| Compound | Symmetry | System | Functional | Lattice parameter a [Å] | Length of lattice vector b [Å] | Cell length c [Å] | Mass per unit volume [g/cm^3] | Mean nearest-neighbor separation [Å] | Smallest first-neighbour distance of cobalt [Å] |
|---|---|---|---|---|---|---|---|---|---|
| C16Co3CrNO14 | P21/m | at 2 GPa | r²SCAN+rVV10 | 8.325 | 10.09 | 11.07 | 2.354 | 1.222 | 1.747 |